Simulation summary

Within RPBE ΔSCF on r²SCAN+rVV10 geometries, an S atom (bonded to H and C, and to Ni of the surface) of intact adsorbed BuSH on bare NiSi(010), in the setting Pnma, whose b is the shortest axis (coverage 0.89 per nm²) (remark: not checked against measurements; the thin slab distorts; the surface is metastable, as it has a lower form; at best metastable, as a reacted form is lower) is found to have a core-level S 2p3/2 binding-energy shift (relative to S bonded to H and C in gaseous BuSH, after adding the adsorbate-free surface's work function) of -0.81 eV.
An S atom (bonded to C and S, and to Cu of the surface; one of 2 alike) of intact adsorbed Me2S2 on bare Cu(111) slab (coverage 1.14 per nm²) was studied in RPBE ΔSCF on r²SCAN+rVV10 geometries (remark: not checked against measurements; at best metastable, as a reacted form is lower), where its core-level S 2p3/2 binding-energy shift (relative to S bonded to C and S in gaseous Me2S2, after adding the adsorbate-free surface's work function) equals -1.11 eV.
Within HSE06 ΔSCF on r²SCAN+rVV10 geometries, an S atom (bonded to H and C, and to La of the surface) of intact adsorbed EtSH on bare h-La2O3(0001) (coverage 0.83 per nm²) (remark: not checked against measurements; at best metastable, as a reacted form is lower; a little less sure, as it converged slowly) is found to have a S 2p3/2 BE shift from S bonded to H and C in ethyl mercaptan vapor of -0.60 eV.
An S atom (in CH3O3S; bonded to 3 O and C; accepting an H bond from O) of reacted MeSO3H (split into CH3O3S (on Cu) and H (on O)) on clean Cu2O(111) slab (coverage 0.81 per nm²) was studied in PBEsol ΔSCF on r²SCAN+rVV10 geometries (remark: not checked against measurements; another termination may be more stable; the surface is metastable, as it has a lower form; includes a rearrangement of the slab; other products may be lower; less sure, as electrons probably drifted into a level that the hole pulls down), where its S 2p3/2 core-level shift relative to S bonded to 3 O and C in gas-phase MeSO3H equals -1.66 eV.
An S atom (bonded to O and 2 Cl, and to Ir of the surface) of intact adsorbed SOCl2 on Ir(111) with one fcc-bound O atom per four top-layer Ir atoms (2×2 periodicity) (coverage 0.98 per nm²) was studied in r²SCAN ΔSCF on r²SCAN+rVV10 geometries (remark: not checked against measurements; at best metastable, as a reacted form is lower), where its vacuum-referenced S 2p3/2 BE shift (WF of the adsorbate-free surface added) from S coordinated to O and 2 Cl in SOCl2 vapor equals -2.90 eV, its initial-state part of the S 2p3/2 shift (relative to S bonded to O and 2 Cl in gaseous SOCl2, after adding the adsorbate-free surface's work function) equals 0.76 eV and its final-state (screening) part of the S 2p3/2 shift (relative to S bonded to O and 2 Cl in gaseous SOCl2, after adding the adsorbate-free surface's work function) equals -3.66 eV.
Within r²SCAN ΔSCF on r²SCAN+rVV10 geometries, an S atom (bonded to H and C, and to Hf of the surface) of intact adsorbed EtSH on hydroxylated monoclinic HfO2(-111), with 2.3 terminal OH, 2.3 bridging OH and 2.3 H2O per nm² (coverage 0.76 per nm²) (remark: not checked against measurements) is found to have a S 2p3/2 BE shift from S bonded to H and C in ethyl mercaptan vapor of -0.46 eV, an initial-state part of the S 2p3/2 shift (relative to S bonded to H and C in gaseous EtSH) of 1.08 eV and a final-state (screening) part of the S 2p3/2 shift (relative to S bonded to H and C in gaseous EtSH) of -1.54 eV.
Within r²SCAN ΔSCF on r²SCAN+rVV10 geometries, an S atom (bonded to H and C, and to Ti of the surface; donating an H bond to O) of intact adsorbed BuSH on bare (101) surface of anatase TiO2 (coverage 0.86 per nm²) (remark: not checked against measurements) is found to have a core-level S 2p3/2 binding-energy shift (relative to S bonded to H and C in gaseous BuSH) of -0.17 eV, an initial-state part of the S 2p3/2 shift (relative to S bonded to H and C in gaseous BuSH) of 1.44 eV and a final-state (screening) part of the S 2p3/2 shift (relative to S bonded to H and C in gaseous BuSH) of -1.61 eV.